DFT results

At the PBE0-D3(BJ)//ωB97X-D3(BJ) level, SiClBrI⁺ formation from gas-phase SiCl2BrI (e⁻ + SiCl2BrI → SiClBrI⁺ + Cl + 2e⁻) (remark: not checked against measurements) shows a thermodynamic threshold energy at 0 K of 11.97 eV. At the r²SCAN-D4//ωB97X-D3(BJ) level, the reaction In(OSiH3)(g) + e⁻ → In⁺(g) + SiH3O⁻(g) + e⁻ (remark: not checked against measurements) shows a thermodynamic threshold energy at 0 K of 7.12 eV. At the CCSD(T)//ωB97X-D3(BJ) level, electron-impact ion-pair formation from gas-phase PH2(NCO) giving PH(NCO)⁺ and H⁻ (remark: not checked against measurements) shows a thermodynamic threshold energy at 0 K of 11.03 eV. At the r²SCAN-D4//ωB97X-D3(BJ) level, the gas-phase ion-pair formation e⁻ + SiH3(NMe2) → SiH3⁻ + NMe2⁺ + e⁻ (remark: not checked against measurements; a ground state's spin is unsure; the ion is taken intact, though it has a lower isomer) shows a thermodynamic threshold energy at 0 K of 10.78 eV. At the B2GP-PLYP-D3(BJ)//ωB97X-D3(BJ) level, the gas-phase dissociative ionization e⁻ + PH2(SMe) → PH(SMe) + H⁺ + 2 e⁻ (remark: not checked against measurements) shows a thermodynamic threshold energy at 0 K of 16.62 eV. According to B2GP-PLYP-D3(BJ)//ωB97X-D3(BJ), the electron-attachment-induced fragmentation of vapor-phase VOBr into VBr⁻ and neutral O (remark: not checked against measurements; a ground state's spin is unsure) has a thermodynamic threshold energy at 0 K of 5.50 eV. According to r²SCAN-D4//ωB97X-D3(BJ), the gas-phase dissociative ionization e⁻ + GaH3(NHMe2) → GaH3⁺ (as loosely held pieces) + HNMe2 + 2 e⁻ (remark: not checked against measurements) has a thermodynamic threshold energy at 0 K of 11.26 eV. At the CCSD(T)//ωB97X-D3(BJ) level, the electron-attachment-induced fragmentation of vapor-phase HfCl3 into HfCl2⁻ and neutral Cl (remark: not checked against measurements) shows a thermodynamic threshold energy at 0 K of 3.75 eV. At the ωB97M-V//ωB97X-D3(BJ) level, the gas-phase dissociative ionization e⁻ + SO2Cl → SOCl + O⁺ + 2 e⁻ (remark: not checked against measurements) shows a thermodynamic threshold energy at 0 K of 17.35 eV. According to ωB97M-V//ωB97X-D3(BJ), dissociative electron capture by gaseous CCl2BrI to give CCl2Br + I⁻ (remark: not checked against measurements) has a thermodynamic threshold energy at 0 K of -1.35 eV. According to PBE0-D3(BJ)//ωB97X-D3(BJ), the gas-phase dissociative ionization e⁻ + SnMe3(CF3) → SnMe3 + CF3⁺ + 2 e⁻ (remark: not checked against measurements) has a thermodynamic threshold energy at 0 K of 11.97 eV. According to B2GP-PLYP-D3(BJ)//ωB97X-D3(BJ), the gas-phase dissociative electron attachment e⁻ + Si(OH)(OEt) → Si(OH) + OEt⁻ (remark: not checked against measurements) has a thermodynamic threshold energy at 0 K of 3.19 eV. According to r²SCAN-D4//ωB97X-D3(BJ), electron-impact ion-pair formation from gas-phase ZnH2 giving ZnH⁺ and H⁻ (remark: not checked against measurements) has a thermodynamic threshold energy at 0 K of 10.70 eV. According to PBE0-D3(BJ)//ωB97X-D3(BJ), electron-impact ion-pair formation from gas-phase RhCl2(OH) yielding RhCl2⁺ and OH⁻ (remark: not checked against measurements; a ground state's spin is unsure) has a thermodynamic threshold energy at 0 K of 10.52 eV. At the r²SCAN-D4//ωB97X-D3(BJ) level, the gas-phase dissociative ionization e⁻ + HiPr-amd → iPr-amd⁺ (rearranged) + H + 2 e⁻ (parent molecule: N,N'-diisopropylacetamidine) shows a thermodynamic threshold energy at 0 K of 9.54 eV. According to r²SCAN-D4//ωB97X-D3(BJ), the gas-phase dissociative ionization e⁻ + OsO2F2 → OsO2F⁺ + F + 2 e⁻ (remark: not checked against measurements) has a thermodynamic threshold energy at 0 K of 13.72 eV. According to PBE0-D3(BJ)//ωB97X-D3(BJ), Cu⁺ production in the gas phase through e⁻ + CuBr → Cu⁺ + Br + 2e⁻ (remark: not checked against measurements; includes a large, rough spin-orbit shift) has a thermodynamic threshold energy at 0 K of 11.19 eV. At the r²SCAN-D4//ωB97X-D3(BJ) level, the EI fragmentation FeH2(CO)4 + e⁻ → [CO]⁺ + FeH2(CO)3 + 2e⁻ (gas phase) (remark: not checked against measurements) shows a thermodynamic threshold energy at 0 K of 16.00 eV. According to PBE0-D3(BJ)//ωB97X-D3(BJ), the gas-phase dissociative ionization e⁻ + InMe3(thf) → InMe3 + THF⁺ + 2 e⁻ (thf: tetrahydrofuran) (remark: not checked against measurements) has a thermodynamic threshold energy at 0 K of 9.59 eV. According to r²SCAN-D4//ωB97X-D3(BJ), Cl atom loss on electron ionization of gaseous WH2Cl leaving a rearranged WH2⁺ cation and 2 free electrons (remark: not checked against measurements) has a thermodynamic threshold energy at 0 K of 12.94 eV. At the r²SCAN-D4//ωB97X-D3(BJ) level, the gas-phase dissociative ionization e⁻ + GeEtCl3 → GeCl3⁺ + C2H5 + 2 e⁻ (remark: not checked against measurements) shows a thermodynamic threshold energy at 0 K of 11.53 eV. At the PBE0-D3(BJ)//ωB97X-D3(BJ) level, dissociative electron capture by gaseous CCl3O to give CCl3 + O⁻ (parent molecule: trichloromethoxy radical) (remark: not checked against measurements) shows a thermodynamic threshold energy at 0 K of 2.26 eV. According to PBE0-D3(BJ)//ωB97X-D3(BJ), CClBr⁺ formation from gas-phase CHClBr (e⁻ + CHClBr → CClBr⁺ + H + 2e⁻) (remark: not checked against measurements) has a thermodynamic threshold energy at 0 K of 12.59 eV. According to B2GP-PLYP-D3(BJ)//ωB97X-D3(BJ), electron-impact ion-pair formation from gas-phase CH2FCHF2 giving CHF2CHF⁺ and H⁻ (parent molecule: 1,1,2-trifluoroethane) (remark: not checked against measurements) has a thermodynamic threshold energy at 0 K of 12.97 eV. At the CCSD(T)//ωB97X-D3(BJ) level, the gas-phase dissociative electron attachment e⁻ + AlH(NH2) → AlH + NH2⁻ (remark: not checked against measurements) shows a thermodynamic threshold energy at 0 K of 2.33 eV. According to CCSD(T)//ωB97X-D3(BJ), the GaCl2⁻ + H2O channel of dissociative attachment to GaCl2(OH2) in the gas phase (remark: not checked against measurements) has a thermodynamic threshold energy at 0 K of -2.52 eV. At the r²SCAN-D4//ωB97X-D3(BJ) level, the gas-phase dissociative electron attachment e⁻ + GeF(NH2) → GeF + NH2⁻ (remark: not checked against measurements) shows a thermodynamic threshold energy at 0 K of 3.24 eV. According to r²SCAN-D4//ωB97X-D3(BJ), the polar dissociation of an isolated NbF5(OH2) molecule to NbF5⁻ and H2O⁺ by electron impact (remark: not checked against measurements) has a thermodynamic threshold energy at 0 K of 11.61 eV. According to ωB97M-V//ωB97X-D3(BJ), As⁺ production in the gas phase through e⁻ + AsI → As⁺ + I + 2e⁻ (remark: not checked against measurements; an atom's spin-orbit lowering may be too small) has a thermodynamic threshold energy at 0 K of 11.61 eV. At the PBE0-D3(BJ)//ωB97X-D3(BJ) level, the gas-phase dissociative ionization e⁻ + Ph → C6H4 (SMILES c1ccccc#1) + H⁺ + 2 e⁻ (parent molecule: phenyl radical) (remark: not checked against measurements) shows a thermodynamic threshold energy at 0 K of 17.41 eV. At the CCSD(T)//ωB97X-D3(BJ) level, SeI2⁺ formation from gas-phase SeI3 (e⁻ + SeI3 → SeI2⁺ + I + 2e⁻) (remark: not checked against measurements) shows a thermodynamic threshold energy at 0 K of 8.74 eV. According to CCSD(T)//ωB97X-D3(BJ), the electron-attachment-induced fragmentation of vapor-phase InClI into InI⁻ and neutral Cl (remark: not checked against measurements) has a thermodynamic threshold energy at 0 K of 1.27 eV.